DFT results

DFT-LDA predicts that MgCd3O4 (space group Cmmm) has a computed band-gap energy of 0.00 eV.

HISS gives the (001) surface of TiRh (space group Cmcm) (8.5 Å film) a computed band-gap energy of 0.00 eV. In experiments on bulk TiRh (phase not stated), the band gap is 0 eV (a metal, no gap).